Computed values

[r2SCAN meta-GGA] amorphous InGaZnO_x (In/Ga/Zn molar ratio 4/1/1), O atom (bonded to 2 In and 1 Ga; 3.76 Å from the defect) at interstitial H (charge +1; as a hydroxyl; nearest metals Ga at 2.7 Å, In at 2.7 Å, In at 2.8 Å, In at 2.9 Å and In at 3.0 Å) (remark: not checked against measurements; a learned potential made the glass; includes a lasting rearrangement of the glass; without the cell's charged background, about 0.2 eV higher per unit of positive charge; with the core hole its sign may differ): initial-state O 1s binding-energy shift (relative to its element's mean in the defect-free film) = -0.41 eV, initial-state O 1s binding-energy shift (relative to the same atom without the defect) = -0.18 eV
[r2SCAN on HSE06 geometries] alpha-quartz SiO2 in P3221, Os on Si's site, charge -1, spin 3/2, about C2 symmetry, nucleus: O with 2 Si at 1.61 to 1.63 Å, 3.47 Å from the atom with the most spin, mean of 2 alike: quadrupole coupling eQVzz/h of ¹⁷O = -5.56 MHz, net spin on the atom (in its Voronoi cell) = 0.001 electrons